| Crystal | Symmetry | System | Theory | Remark | Result | measured |
|---|---|---|---|---|---|---|
| RuIn3 | P42/mnm | (100) surface, 17.5 Å film | r²SCAN | - | surface energy 1.54 J/m2 | - |
| B2 AlIr | - | Mo-for-Ir substitution, 25% Mo doping | LDA | - | density of states within about 0.4 eV of the Fermi level 0.609 states/eV per atom | - |
| monoclinic Bi₃Ti₈Hf₄Sb | Cm | - | PBEsol | - | volume 19.7 Å³/atom | - |
| NaY2AgSe4 | P2/m | Cd substituting for Ag, 1 in 4 | PBEsol | - | theoretical widest gap near the Fermi level 1.306 eV; theoretical gap between filled and empty levels 0.000 eV | - |
| tetragonal AlGa₂BN₄ | P4̄2m | Si-for-B substitution, site fraction 1/4 | PBEsol | - | substitution energy 0.46 eV | - |
| Mo₂VTi₂ | - | thin film exposing the (0001) face, around 14 Å in thickness, indices relative to the ordered structure's axes, outermost Ti exchanged for Hf | WC | - | density of states within about 0.2 eV of the Fermi level 1.146 states/eV per atom | - |
| Pt2S3Se | P3m1 | neutral Se-on-S antisite (site 3 of 6), 36-atom cell, from the pure elements | optB88-vdW | doubtful: it includes the strain energy of another functional's geometry | formation energy 0.47 eV | - |
| HfTiCu | P4/mmm | - | HISS | - | density of states within about 0.2 eV of the Fermi level 0.361 states/eV per atom | - |
| monoclinic Al₂Ga₃In₃N₈ | Pm | - | r²SCAN | - | theoretical widest gap near the Fermi level 1.468 eV; theoretical gap between filled and empty levels 1.468 eV | - |
| D019 GaFe₃ | P6₃/mmc | Mn-for-Fe substitution, site fraction 1/18 | optPBE-vdW | doubtful: it includes the strain energy of another functional's geometry | substitution energy 0.42 eV | - |
| orthorhombic Al₅In₂Sb₇ | Imm2 | Ge-for-Sb substitution (site 1 of 4), site fraction 1/14 | HSE06 | - | theoretical widest gap near the Fermi level 1.133 eV; theoretical gap between filled and empty levels 0.000 eV | - |
| trigonal ZnYMg | P31m | Cd-for-Mg substitution, site fraction 1/9 | r²SCAN | - | density of states within about 0.4 eV of the Fermi level 0.634 states/eV per atom | - |
| Y3Pd12Ag | P4/mmm | - | MS-B86bl | - | density of states within about 0.4 eV of the Fermi level 0.732 states/eV per atom | - |
| trigonal ZrHfO(112̄0) slab | P3m1 | 4.8 Å thick film | r²SCAN | - | theoretical band gap 0.00 eV | - |
| RuPtAl4 | R-3m | Si substituting for Al (4-fold site), 1 in 16 | r²SCAN | - | density of states within about 0.4 eV of the Fermi level 0.403 states/eV per atom | - |
| orthorhombic GaInPd₄Nb₂ | Pmmm | Li-for-Pd substitution, site fraction 1/16 | PBEsol | - | substitution energy 0.90 eV | - |
| CuSnBiTe3 | P21/m | (010) surface, 8.5 Å film | HSE06 | doubtful: it includes the strain energy of another functional's geometry | surface energy 0.17 J/m2 | - |
| trigonal CuAg₂ | P3̄m1 | neutral Ag-on-Cu antisite defect (12-fold site), Cu-rich limit, 36-atom supercell | PET-OMAD-S (machine-learned potential) | - | formation energy -0.20 eV | - |
| eta-Ta₂N₃ | - | - | LDA | - | density of states within about 0.4 eV of the Fermi level 0.290 states/eV per atom | - |
| In6N2P3Sb | Pm | neutral In-on-P antisite (site 1 of 3), 24-atom cell | HSEsol | - | density of states within about 0.4 eV of the Fermi level 0.203 states/eV per atom | - |
| monoclinic V₂Zr₃C₅ | C2/m | Ge-for-C substitution (next to 3 V and 3 Zr), site fraction 1/15 | r2SCAN+D3(BJ) | - | density of states within about 0.4 eV of the Fermi level 0.301 states/eV per atom | - |
| Ba2Pt3Zn6 | P-62m | (10-10) surface, 13.5 Å film | HSE06 | - | theoretical band gap 0.00 eV | - |
| tetragonal Mn₃Nb₂Ta(110) slab | P4/mmm | 8.6 Å thick film | PBEsol | - | magnetic moment 0.26 μB/atom | - |
| Zr2AgIn | P4/mmm | Pd substituting for Ag, 1 in 8 | r2SCAN+SOC | - | density of states within about 0.4 eV of the Fermi level 0.752 states/eV per atom | - |
| galena (PbS) | - | (110) facet, 10.4 Å thick film | LDA | - | work function 4.62 eV | PbS (Fm-3m): work function = 4.8 eV |
| tetragonal AlCuAg₂ | P4mm | - | PET-MAD-S 1.6 (machine-learned potential) | doubtful: it relaxed to a cell whose proportions differ from the given one's by over 8% | volume 15.1 Å³/atom | - |
| orthorhombic Mo₃WS₄Se₄ | Pmm2 | Bi-for-Se substitution (next to 3 Mo), site fraction 1/8 | r2SCAN+rVV10 | - | lattice constant a 3.237 Å; lattice constant b 13.11 Å; lattice constant c 5.613 Å; mean distance from the doped site to its 3 nearest neighbours 2.867 Å; change in volume per atom 2.371 % | - |
| tetragonal Pb₇SeTe₆ | I4/mmm | neutral vacancy on the Pb sublattice (site 2 of 4), 28-site supercell | r²SCAN | - | mean outward shift of the defect site's first shell of neighbours 0.005 Å; largest shift of a host atom 0.925 Å | - |
| monoclinic In₅As₂Sb₃ | C2/m | - | MACE-MPA-0 (machine-learned potential) | - | lowest optical phonon at the zone centre (negative if imaginary) 40.29 cm⁻¹ | - |
| tetragonal Rh₆FeNb | P4/mmm | neutral Fe-on-Nb antisite defect, 32-site supercell | r²SCAN | - | density of states within about 0.4 eV of the Fermi level 0.826 states/eV per atom; spin polarisation near the Fermi level 6.83 %; net spin moment of the cell 20.1 μB; largest spin moment on one atom 3.461 μB | - |
| tetragonal SnInMg₂Sr | I4mm | - | r²SCAN | - | formation energy -0.48 eV/atom | - |
| hexagonal InRhLa(101̄0) slab | P6̄2m | 6.5 Å thick film | PBEsol | - | surface energy 1.15 J/m2 | - |